Simulation summary

SrCu3Si2 (P6/mmm), (20-21) surface
functional: DFT (r2SCAN)
surface energy per unit area: 0.81 J m⁻²

yttrium dodecaboride (331) surface (Fm-3m, cubic)
functional: r²SCAN+rVV10
surface energy per unit area: 3.05 J m⁻²

Pd4Ge (011) surface (P-1, triclinic)
functional: RPBE
surface energy per unit area: 0.97 J m⁻²

K4HfO4 (10-1) surface (P-1, triclinic)
functional: DFT (r2SCAN)
surface energy per unit area: 0.38 J m⁻²

lithium cadmium vanadate (111) surface (Cmcm, orthorhombic)
functional: r²SCAN+U
surface energy per unit area: 0.78 J m⁻²

Mg3Nb6O11 (P-3m1), (02-21) surface
functional: r²SCAN+rVV10
remark: may be polar
surface energy per unit area: 2.12 J m⁻²

Ca3Pd2Ga9 (010) surface (Immm, orthorhombic)
functional: DFT (r2SCAN)
surface energy per unit area: 0.99 J m⁻²

Pb5Bi3 (Amm2), (120) surface
functional: r²SCAN+rVV10
surface energy per unit area: 0.43 J m⁻²

NbMoB (Cmcm), (101) surface
functional: DFT-PBEsol
surface energy per unit area: 3.21 J m⁻²

ordered Hf0.5Zr0.5 (0001) surface (P-6m2, hexagonal)
functional: DFT (r2SCAN)
surface energy per unit area: 1.88 J m⁻²

ZnSiBiSb (10-14) surface (R3m, rhombohedral)
functional: DFT-PBEsol
surface energy per unit area: 0.31 J m⁻²

Sr2Ag2Al (111) surface (Fdd2, orthorhombic)
functional: DFT (r2SCAN)
surface energy per unit area: 0.66 J m⁻²

Mo7SeF48 (Im-3m), (100) surface
functional: r²SCAN+rVV10
surface energy per unit area: 0.03 J m⁻²

franklinite (zinc iron oxide), (311) facet
functional: DFT (r2SCAN)
remark: may be polar
surface energy per unit area: 1.24 J m⁻²

Au2CdSn (P21/m), (111) surface
functional: DFT (r2SCAN)
surface energy per unit area: 0.60 J m⁻²

Ba2ZnV2O8 (101) surface (P21/c, monoclinic)
functional: r²SCAN+U
surface energy per unit area: 0.64 J m⁻²

Pt7Cd (Fm-3m), (211) surface
functional: DFT (r2SCAN)
surface energy per unit area: 1.75 J m⁻²

Cu2HgSiSeS3 (001) surface (Cm, monoclinic)
functional: DFT (r2SCAN)
surface energy per unit area: 0.34 J m⁻²

Mo11FeSi24 (C2), (11-1) surface
functional: DFT (r2SCAN)
remark: may be polar
surface energy per unit area: 1.93 J m⁻²

silver antimony diselenide (001) surface (Pnma, orthorhombic)
functional: r²SCAN+rVV10
surface energy per unit area: 0.34 J m⁻²

Tb3Se4 (211) surface (I-43d, cubic)
functional: r²SCAN+rVV10
surface energy per unit area: 0.75 J m⁻²

CdI2-type palladium ditelluride (0001) surface
functional: DFT (r2SCAN)
surface energy per unit area: 0.18 J m⁻²

ThTaB4 (221) surface (Cmmm, orthorhombic)
functional: r²SCAN+rVV10
surface energy per unit area: 2.66 J m⁻²

ordered Ga0.75Al0.25N (010) surface (Pm, monoclinic)
functional: DFT (LDA)
surface energy per unit area: 2.27 J m⁻²